Simulation summary

formula	case	theory	remark	largest change in C-C bond length on adsorption [Å]
tricarbonyl(1,3-cyclohexadiene)ruthenium adsorbed on bare Cu2O(111)	coverage 0.81 per nm², intact	r2SCAN+rVV10	a bond of the surface opens	-0.030